Calculated properties

Formula, Symmetry, Case, Theory, Remark, Result
α-Al2O3, R-3c, "La on Al's site, net spin 2 μB at charge +2 and 1 μB at charge +1", HSE06 + one-dimensional multiphonon theory, "the carrier moves to other atoms on the way, and a lower barrier may exist; the carrier changes its orbital on the way; such values missed their lab check badly, and real capture can be far faster", "direct multiphonon hole capture cross-section at 300 K, charge state +1 8.8e-20 cm²; direct multiphonon hole capture cross-section at 150 K, charge state +1 5e-21 cm²; direct multiphonon hole capture cross-section at 450 K, charge state +1 4.9e-19 cm²; nonradiative hole capture coefficient at 300 K, direct multiphonon emission, for a centre initially in charge state +1 7e-13 cm³/s; Ea of the hole-capture cross-section σp(T) around 300 K (initial charge state q = +1) 0.11 eV"
wurtzite GaN, P63mc, "Ca on Ga's site next to interstitial Ga, charge +2", r²SCAN, "such values missed their lab check, which had only other elements", initial-state Ga 2p core-level binding energy shift relative to the pristine crystal for an atom 1.1 Å from the defect center 1.88 eV; Ga 2p binding-energy shift from the defect-free crystal in the initial-state approximation (average of 2 atoms 3.0 Å from the defect center) 1.50 eV; initial-state Ga 2p core-level binding energy shift relative to the pristine crystal for an atom 3.2 Å from the defect center 1.02 eV; Ga 2p binding-energy shift from the defect-free crystal in the initial-state approximation (average of 2 atoms 3.3 Å from the defect center) 0.88 eV; initial-state Ga 2p core-level binding energy shift relative to the pristine crystal for an atom 3.7 Å from the defect center 1.02 eV
amorphous In-Ga mixed oxide with a molar In-to-Ga ratio of 2:1, -, "In atom (neighbours O at 2.13, 2.13, 2.16, 2.19, 2.25 and 2.29 Å; nearest metal Ga at 3.08 Å), quenched structure 6, no defects", r2SCAN ΔSCF, not checked against measurements; a learned potential made the glass, In 3d BE shift vs. mean In BE of the defect-free film -0.28 eV
bare Rh(111), -, "ordered monolayer of the sulfonic acid C18H38O3S (R-SO3H → RSO3* + ½ H2, R = octadecyl)", rev-vdW-DF2, this kind of calculation missed its lab check, "grafting density giving the lowest per-molecule energy (of 3.22, 4.02 and 4.6) 4.60 molecules/nm²"
4H-SiC, #186, "nearest-neighbor C_i–C_Si pair, 4H polytype, charge +1, spin 1/2, on the quasi-cubic site of Si, about Cs symmetry, nucleus: C with 3 C at 1.40 to 1.52 Å, part of the defect and with the most spin", HSE, -, smallest-magnitude principal component of the carbon-13 HFC tensor 45.4 MHz; ¹³C hyperfine tensor eigenvalue with the second-largest absolute value 47.2 MHz; largest-magnitude principal value of the ¹³C hyperfine tensor 238 MHz; core spin-polarisation contribution to the ¹³C Fermi contact term -76.0 MHz
individual Sn adatom on the (2×1) reconstruction of Si(100) with all dimer atoms singly H-terminated, -, -, r2SCAN+rVV10, -, "nearest-neighbor H distance at the saddle point of the minimum-barrier hop 2.06 Å; height h at the TS of the most favorable hop, above the top atom of the clean surface 1.09 Å; Bader charge at the transition state for the most favourable hop 0.26 e; magnitude of the adatom's Hirshfeld magnetic moment (spin only) at the easiest hop's transition state 1.10 Bohr magnetons"
gaseous ZrCl3(OEt), -, name: trichloro(ethoxo)zirconium, G0W0@ωB97X-D3(BJ)//ωB97X-D3(BJ), not checked against measurements, "binding energy of occupied level 13, counted from the highest, with levels of like energy grouped 24.3 eV; binding energy of occupied level 14, counted from the highest, with levels of like energy grouped 24.6 eV; binding energy of occupied level 15, counted from the highest, with levels of like energy grouped 30.9 eV; binding energy of occupied level 16, counted from the highest, with levels of like energy grouped 38.6 eV"
the first intermediate in the aqueous oxidation of the Ga-N bond of GaCl2(H2O)-NH2 (a cluster model of GaN) by Br2, -, "3 further explicit waters, etchant at 1 mol/L, multistep oxidation; at this point: with the bond whole and no new group other than water on the metal", B3LYP-D4/C-PCM, -, length of the Ga–N bond to the leaving group 1.952 Å
aqueous [Cu(C7H5O3)(OH)]⁻, -, "linear, singlet, ligand bound by 1 carboxyl O, protonated at phenolic O; ligand, in any protonation state: salicylate", B3LYP-D4/C-PCM with no outer waters, -, bond distance between the copper centre and the carboxyl O donor atom 1.882 Å; Cu–OH bond length 1.844 Å
"NO on hydroxylated m-HfO2 (-111) with 2.3 on-top OH, 2.3 bridging OH and 2.3 co-adsorbed H2O molecules per nm²", -, "intact molecule, surface coverage 0.76 nm^-2", r2SCAN+rVV10, -, "surface preparation energy (distortion to the adsorption geometry) 0.05 eV; adsorbate strain energy (distortion/interaction analysis) 0.00 eV; interaction energy (E_int) of the distorted fragments, adsorbate and surface -0.60 eV; nonlocal dispersion contribution to the adsorption energy -0.16 eV; zero-point vibrational energy difference upon adsorption 0.04 eV; highest harmonic vibrational frequency of the adsorbate 1927 cm^-1"
O diffusion along the coincidence interface between Cu (111) and Ti (0001), -, "surface cell ratio 4:3, misorientation 30°, Ti strain ε1 = -0.6%, ε2 = -0.6%", GGA-PBEsol, the same calculation in r2SCAN missed its lab check; an idealized interface; the defect probably lies lower away from the interface; a lower state lies just beyond the searched zone, interstitial oxygen energy relative to the most stable oxygen state there 0.00 eV
"CaTiO3 (perovskite, 8 f.u. cell, 1 Nd in place of Ca, 1 Al in place of Ti)", -, "one quasirandom arrangement, vanishing stress tensor, sp. gr. P1, pseudocubic directions labeled so that a ≤ b ≤ c", r2SCAN+rVV10, "this method missed its lab check; the perovskite cell's tilts and polarity may come from its cation order; the cell is polar, so this may be a frozen ferroelectric's response", a-axis soft-mode frequency 71 cm^-1; soft-mode frequency (E ∥ b) 71 cm^-1; soft-mode frequency ωs in the c direction 101 cm^-1; soft-mode dielectric strength normalised to the sum over all polar phonons (E ∥ a) 0.24; proportion of the ionic dielectric response along b arising from the soft phonon 0.32; soft-mode dielectric strength normalised to the sum over all polar phonons (E ∥ c) 0.16